| compound | system | theory | Ge 4p share of the extra electron's orbital in the relaxed anion [%] | Ge 4s share of the extra electron's orbital in the relaxed anion [%] | H 1s share of the extra electron's orbital in the relaxed anion [%] | C 2p share of the extra electron's orbital in the relaxed anion [%] | root-mean-square radius of the extra electron's orbital in the relaxed anion [Å] |
|---|---|---|---|---|---|---|---|
| gaseous GeH2(tBu) | name: (tert-butyl)dihydridogermanium | ωB97M-V//ωB97X-D3(BJ) | 66 | 16 | 8 | 8 | 1.9 |